DFT results

Within r²SCAN, Zr5ZnGe3 (P63/mcm) is found to have a B$_{0}$ of 129 GPa.